- reaction Cu(iPr-amd)* → Cu* + iPr-amd* on Al-terminated θ-CuAl2(001) precovered with 16.4 H per nm², 1.83 nm² cell, iPr-amd: N,N'-diisopropylacetamidinate: harmonic transition-state theory on rev-vdW-DF2 (remark: this method missed its lab check on clean surfaces' barriers; the surface itself rearranges; the layer rearranges into a higher form than its reference, and a lower one may exist; may include a further rebuilding of the surface; the barrier may be far too high, as the top wasn't joined to the reactant; any barrier to entering the layer is left out; no saddle, as the path falls straight to the products; may be too fast, as any rise to the separated fragments isn't counted) log10 of the reaction probability per collision from the gas (300 °C, if the layer doesn't block it) 0.0
- the aqueous cleavage of the Ge-Si bond of GeH(OH)2-SiH3 (a cluster model of SiGe) by acid hydrolysis with H3O⁺, 3 further explicit waters, etchant at 1 mol/L, dissociative path: LC-ωPBE-D3(BJ)/SMD//B3LYP-D4 (remark: this method missed its lab check; probably too high, as the hydronium must stay beside the bond; ωB97M-V's barriers for Ge and SiGe are far above those from measured etch rates) Gibbs energy barrier at 25 °C (largest rise from the reactants or any minimum reached first) 216.7 kJ/mol, log10 of the Eyring rate per bond in s⁻¹ (25 °C, 1 mol/L of etchant) -25.2
- gaseous GeCl2(NH2), name: amidodichlorogermanium: binary-encounter-Bethe (BEB) theory on G0W0 levels//ωB97X-D3(BJ) (remark: not checked against measurements) total electron-impact ionization cross section at 70 eV 13.1 Å², total electron-impact ionization cross section at 100 eV 12.4 Å², total electron-impact ionization cross section at 200 eV 9.53 Å², total electron-impact ionization cross section at 500 eV 5.43 Å², total electron-impact ionization cross section at 1000 eV 3.25 Å²
- e + TeH(NiPr₂) → H + Te(NiPr₂)+ + 2e (dissociative ionization, gas phase): ωB97M-V//ωB97X-D3(BJ) (remark: not checked against measurements; a ground state's spin is unsure; spin-contaminated) thermochemical threshold energy at 0 K 9.61 eV
- amorphous Ga-Zn oxide (Ga:Zn = 2:1), Ga atom (bonded to 4 O; 3.68 Å from the defect) at an O vacancy (charge +2; the missing O was bonded to 3 Ga; nearest metals Ga at 2.5 Å, Ga at 3.3 Å, Zn at 3.3 Å, Zn at 3.4 Å and Ga at 3.5 Å): r2SCAN (remark: such values missed their lab check; a learned potential made the glass; includes a lasting rearrangement of the glass; the sign means little, as η is near 1) quadrupole coupling C_Q of ⁷¹Ga 19.7 MHz, field-gradient asymmetry η 0.90
- the aqueous cleavage of the Al-N bond of Al(OH)2(H2O)-NHAl(OH)2(H2O) (a cluster model of AlN) by oxalic acid, 3 further explicit waters, etchant at 1 mol/L, a path on which the metal first binds the new group: LC-ωPBE-D3(BJ)/SMD//B3LYP-D4 (remark: this method missed its lab check; the change with temperature is unreliable; the metal has fewer neighbors than in many solids, so may react far more easily than its film; the metal may hold too few waters; ωB97M-V's barriers on metals are below measured ones; forms with a further bridge, which can be much lower, were left out) log10 of the Eyring rate per bond in s⁻¹ (80 °C, 1 mol/L of etchant) 1.5
- amorphous oxide with a metal composition of In:Ga:Zn = 1:1:4, O atom (bonded to 4 Zn; 3.93 Å from the defect) at an O vacancy holding one H (charge +1; as H on metal; the missing O was bonded to 1 In and 2 Zn; nearest metals Zn at 1.7 Å, Zn at 1.7 Å, Zn at 2.8 Å, In at 3.0 Å and In at 3.3 Å): LAK on r2SCAN geometries (remark: such values missed their lab check; a learned potential made the glass; includes a lasting rearrangement of the glass; the sign means little, as η is near 1) quadrupole coupling C_Q of ¹⁷O -2.59 MHz
- non-crystalline In-Ga oxide of metal composition In:Ga = 1:2, O atom (bonded to 2 In and 2 Ga; 2.71 Å from the defect) at interstitial H (charge +1; as a hydroxyl; nearest metals Ga at 2.4 Å, Ga at 2.4 Å, Ga at 3.0 Å, Ga at 3.1 Å and In at 3.4 Å): LAK on r2SCAN geometries (remark: such values missed their lab check; a learned potential made the glass) quadrupole coupling C_Q of ¹⁷O -1.89 MHz
- zincblende gallium monoarsenide [F4̄3m, no. 216], Ga on the As site complexed with As on the Ga site (Ga(As)–As(Ga)), charge +1, spin 1/2, about Cs symmetry, nucleus: Ga with 1 Ga at 2.39 Å and 3 As at 2.45 to 2.47 Å, 2.39 Å from the atom with the most spin: HSE06 (remark: probably depends on the cell's size; sensitive to the k-mesh; rough, as it's sensitive to the k-mesh; the isotropic part lacks core polarization) principal ⁶⁹Ga hyperfine value (smallest in size) -55.4 MHz, principal ⁶⁹Ga hyperfine value (middle in size) -56.0 MHz, principal ⁶⁹Ga hyperfine value (largest in size) -58.0 MHz
- α-cristobalite SiO₂(101) with 4.9 Q3 silanols (single Si-OH) per nm², reaction O-Cu(dmap)* + HCOOH → O-Cu(O2CH)* + Hdmap (co-reactant's ligand exchange; following O-H* + Cu(dmap)2 → O-Cu(dmap)* + Hdmap; the grafted Cu is bonded to one O and one OH of the surface; dmap = 1-dimethylamino-2-propoxo), 1.63 nm² cell: r2SCAN+rVV10 (remark: the reference surface relaxed to a lower form) Bader charge of the reacting Cu atom at the transition state 1.16 e, Bader charge of the reacting N atom at the transition state -1.03 e, Bader charge of the reacting H atom at the transition state 0.65 e
- MgO [Fm-3m], Ti on Mg's site next to a vacancy of O, charge 0, spin 1, about C4v symmetry, nucleus: Mg with 5 O at 2.09 to 2.12 Å, 2.9 Å from the atom with the most spin, mean of 4 alike: DD-PBE0 on HSE06 geometries quadrupole coupling eQVzz/h of ²⁵Mg -0.99 MHz, net spin on the atom (in its Voronoi cell) 0.035 electrons
- wurtzite-phase Al₀.₆₇Sc₀.₃₃N (0001) layer between two grounded Ru (0001) contacts, 8 cation planes thick, ordered alloy with zigzag chains of the rarer cation, hcp Ru strained to fit the film, abrupt single-domain model, with 2/3 N added for each outermost cation at its top interface, polarized away from the top interface: r2SCAN+rVV10 (remark: the same calculation in HSE06 missed its lab check) electron barrier (interface that the polarization points away from) 2.42 eV, electron barrier (interface that the polarization points toward) 1.61 eV, hole barrier (interface that the polarization points away from) 0.70 eV, hole barrier (interface that the polarization points toward) 1.51 eV
- c-elemental silicon, C at an interstitial site (Cᵢ), net spin 1 μB at charge +1 and 0 μB at charge 0: HISS mass-weighted displacement ΔQ between the charge states (+1/0) 0.91 amu^½ Å, largest displacement of an atom between the charge states (+1/0) 0.08 Å
- reaction TaCp2* → Ta(cyclo[CCHCHCHCH])(Cp)* + H* on N-terminated ε-TaN(10-11): harmonic transition-state theory on rev-vdW-DF2 (remark: this method missed its lab check on barriers; the barrier may be too low, as DFT didn't follow the whole path; the barrier may be far too high, as the path may not begin at the reactant's lowest pose) log10 of the forward rate constant in s⁻¹ (200 °C) 9.7, log10 of the forward rate constant in s⁻¹ (300 °C) 10.5, log10 of the forward rate constant in s⁻¹ (400 °C) 11.1
- OH-terminated m-HfO₂(1̄11) (terminal OH: 2.3 nm⁻², bridging OH: 2.3 nm⁻²), surface Hf atom (bonded to 6 O, and to O of the adsorbate; 1.6 Å below the adsorbate-free surface's top heavy atom) beside intact adsorbed RuCpEt(CO)2, coverage 0.76 per nm²: r2SCAN+rVV10 shortest bond length Hf-O 2.03 Å, longest bond length Hf-O 2.23 Å, bond length Hf-O (to the adsorbate) 2.43 Å
- 6-layer stack of BN in Ab Bc Ca Bc Ca Bc stacking, sites lettered from the bottom, anions in capitals: rev-vdW-DF2 with spin-orbit coupling (remark: not checked against measurements) valence band maximum relative to the vacuum above (at K) -5.897 eV, share of the valence band maximum on layer 1 from the bottom 100 %, share of the valence band maximum on layer 2 from the bottom 0.00 %, share of the valence band maximum on layer 3 from the bottom 0.00 %, share of the valence band maximum on layer 4 from the bottom 0.00 %, share of the valence band maximum on layer 5 from the bottom 0.00 %
- P21/c monoclinic phase of ZrO₂ with N dopants at 3.12% of anion sites and charge-neutralizing O vacancies at 1.56% of sites, clamped to the polar phase's (111) plane at -2% biaxial strain, in its own lowest orientation, Zr32O61N2 cell: HSE06 on r2SCAN+rVV10 geometries (remark: not checked against measurements; the monoclinic phase is strongly distorted) highest filled level relative to the polar Pca21 film's (aligned at the anions) 0.17 eV, lowest empty level relative to the polar Pca21 film's (aligned at the anions) 0.06 eV
- P-3m1 hexagonal La₂O₃ (011̄1) film, free-standing, 6 cation layers, indexed on a 3.9 × 3.9 × 6.1 Å cell, 2×1 cell, with 3 HF taken up on each face per 55 Å² cell: one-shot HSE06 on r2SCAN+rVV10 orbitals and geometries (remark: not checked against measurements; sensitive to the arrangement of H; the k-mesh can miss a band edge) ionisation energy (mean of both faces) 6.43 eV, electron affinity (mean of both faces) 0.95 eV, calculated band gap (counting any surface states) 5.5 eV
- ferroelectric o-phase (Pca21) HfO₂ (111) layer between two grounded Ru (0001) contacts, 6 cation planes thick, hcp Ru strained to fit the film, abrupt single-domain model, polarization counted from cubic fluorite, with 1/2 O added for each outermost cation at its top interface, polarized toward the top interface: TASK on r2SCAN+rVV10 geometries (remark: the same calculation in HSE06 missed its lab check) electron barrier (interface that the polarization points away from) 2.73 eV, electron barrier (interface that the polarization points toward) 3.37 eV, hole barrier (interface that the polarization points away from) 3.14 eV, hole barrier (interface that the polarization points toward) 2.51 eV
- elementary step CoH(PF₃)₄* → CoH(PF₃)₃* + PF₃* on CoSi(100) (Co/Si termination) precovered with 6.4 Cl per nm², 1.56 nm² cell: optB88-vdW//rev-vdW-DF2 (remark: the same calculation in rev-vdW-DF2 missed its lab check on clean surfaces' barriers; the clean surface's value is doubtful) energy of the transition state less that on the clean surface, both relative to the gas 0.94 eV
- first intermediate in the aqueous cleavage of the Si-C bond of SiF3-C(SiH3)3 (a cluster model of SiC or SiCO) by F⁻, 3 further explicit waters, etchant at 1 mol/L, associative path; at this point: adduct: B3LYP-D4/C-PCM Si-C distance (bond to the leaving group) 1.876 Å
- w-aluminium nitride, H at an interstitial site complexed with Al-site Ge (Hᵢ–Ge(Al)), charge +1, spin 1/2, about Cs symmetry, nucleus: Al with 4 N at 1.88 to 1.96 Å and 1 H at 1.99 Å, 1.99 Å from the atom with the most spin, mean of 2 alike: HSE06 (remark: this charge is never the stable one; the isotropic part lacks core polarization) isotropic ²⁷Al hyperfine coupling a -13.4 MHz, axial ²⁷Al hyperfine coupling b (A∥ = a + 2b) 1.26 MHz
- ZrSiO₄ (zirconium(IV) silicate) [I4₁/amd, no. 141], Si-site Bi (Bi(Si)): G0W0@r2SCAN + r2SCAN relaxation energies (remark: spin-orbit coupling matters here, and is left out; the host's gap may be too narrow; not converged with the cell's size; not checked against measurements) transition level above valence band (+1/0) 2.51 eV, transition level above valence band (0/-1) 3.01 eV
- a shorted capacitor of tetragonal (P4mm) KNbO3 (001) between Fe(001) electrodes, 17 cation planes thick, ending in NbO2, bcc Fe strained to fit the film, abrupt single-domain model: PBEsol on r2SCAN+rVV10 geometries (remark: the same calculation in r2SCAN+rVV10 missed its lab check; sensitive to the k-mesh; carriers spilled into the film in r2SCAN+rVV10, so barriers and fields reflect a pinned band edge, not the interface; includes any change in the interface's bonding) change in the electron barrier on polarization switching (pointing away from the electrode minus toward it) 0.63 eV
- S_P-doped InAlP₂ (P-4m2) at 3.12% site fraction, 6.8×10²⁰ S/cm³, ordered alloy, periodic array of neutral dopants, at the undoped r2SCAN lattice, no spin-orbit coupling: HSE06 on r2SCAN geometries (remark: this method missed its lab check) calculated change in the band gap (undoped host with as many electrons in jellium) -0.042 eV
- gas-phase dissociative electron attachment e⁻ + PH(NEtMe)2 → P(NEtMe)2 + H⁻: PBE0-D3(BJ)//ωB97X-D3(BJ) (remark: not checked against measurements) thermochemical threshold energy at 0 K 2.51 eV
- amorphous In-Ga-Zn oxide (In:Ga:Zn = 2:1:2), Ga atom (bonded to 4 O; 3.69 Å from the defect) at interstitial H (charge +1; as a hydroxyl; nearest metals Ga at 2.4 Å, Zn at 2.4 Å, Ga at 2.9 Å, Zn at 3.0 Å and In at 3.3 Å): LAK on r2SCAN geometries (remark: such values missed their lab check; a learned potential made the glass) quadrupole coupling C_Q of ⁷¹Ga -14.9 MHz
- outward P diffusion at Ru(101̄0), 1.4 P atoms/nm², from its most stable site 2.15 to 4.3 Å deep to that on the surface: RPBE on rescaled rev-vdW-DF2 geometries (remark: not checked against measurements; metastable, as a structure with a displaced host atom lies over 1 eV lower; the saddle leads to a state with a displaced host atom; not the effective barrier, as the route passes a lower minimum that would trap the atom) energy of the saddle point relative to the starting site (without zero-point energy) 0.01 eV
- 4H-carborundum, F at an interstitial site complexed with C-site B (Fᵢ–B(C)), 4H polytype, charge +1, Cs symmetry: r2SCAN bond length B-F (at the defect) 1.437 Å, net spin moment 1 μB
- F_O defect in amorphous In₂O₃, at an O site originally bonded to In at 2.12 Å, In at 2.15 Å, In at 2.17 Å, In at 2.47 Å, Fermi level at the conduction band minimum, against ½F2 and ½O2: DD-PBE0 (remark: a learned potential made the glass; not checked against measurements; one site in one model; includes a lasting rearrangement of the glass) formation energy (charge +1) -1.50 eV
- an isolated pair of neutral Re and Ir atoms, lowest electronic state found, positive if the Ir end is positive: scalar-relativistic r2SCAN dipole moment (1 Å apart) -1.66 D, dipole moment (1.1 Å apart) -1.00 D, dipole moment (1.2 Å apart) -0.91 D, dipole moment (1.3 Å apart) 0.20 D, dipole moment (1.4 Å apart) 0.05 D, dipole moment (1.5 Å apart) -0.10 D
- BPSG with an atomic ratio B:P:Si = 3:2:14 (modeled as Si₂₈B₆P₄O₇₅), reaction P=O + HCl → P(Cl)-OH of one molecule with one P=O bond, at one 1.45 Å bond picked for a low transition state, with the attacked P bonded to 4 O, and the double bond's O to 1 P: PBE0-D3(BJ) on r2SCAN+rVV10 geometries (remark: the same calculation in r2SCAN+rVV10 missed its lab check on reaction energies; the glass is a bond-switching model) reaction energy (from the free gas and the empty glass, negative if favourable) 0.36 eV